MoSTe, sheet, +2% biaxial strain in its plane
functional: AM05
remark: doubtful
CBM depth below vacuum: 3.58 eV

Ti6Co7Ga16 (Fm-3m, No. 225)
functional: PBE
total magnetic moment per atom: 0.00 μB/atom

Nb4VN5 (P-6m2, No. 187)
functional: PET-OMat-S (machine-learned potential)
bulk elastic modulus: 315 GPa

CoPd2Pt (Cm, No. 8)
functional: EAM (force field)
remark: without LO-TO splitting
maximum zone-center phonon frequency (no LO-TO splitting): 238 cm⁻¹